[HSE06] Ti3C2Si (P63/mmc), +1% biaxial strain in the (10-10) plane: density of states within about 0.4 eV of the Fermi level = 0.254 states/eV per atom, energy relative to the unstrained cell = 3.298 meV/atom, mean in-plane stress, positive in tension = 4.421 GPa